Simulation summary

Formula  System  Method  Remark  Result
Ga₂O₃ in the amorphous state  Ga atom (bonded to 4 O; 4.00 Å from the defect) at an O vacancy (charge 0; the missing O was bonded to 3 Ga; nearest metals Ga at 1.2 Å, Ga at 1.9 Å, Ga at 2.5 Å, Ga at 3.3 Å and Ga at 3.4 Å)  LAK on r2SCAN geometries  such values missed their lab check; a learned potential made the glass; includes a lasting rearrangement of the glass  NQCC C_Q for Ga-71 -19.6 MHz
F on O's site in amorphous In-Ga-Zn oxide (In:Ga:Zn = 1:4:1)  at an O site originally bonded to Ga at 1.81 Å, Ga at 1.91 Å, In at 2.12 Å  HSE06  a learned potential made the glass; not checked against measurements; one site in one model  O-vacancy filling reaction energy vs. ½F₂ (q_empty = 0, q_filled = +1, EF at CBM, favorable below zero) -4.82 eV; O-vacancy filling reaction energy vs. ½F₂ (q_empty = +2, q_filled = +1, EF at CBM, favorable below zero) -4.09 eV